Computed values

formula	space group	system	functional	formation enthalpy [eV]
monoclinic Bi₂InSe₄I	C2/m	neutral antisite selenium on the bismuth sublattice (Se_{Bi}), pure-element reservoirs, 24-atom supercell	DFT-r2SCAN	2.4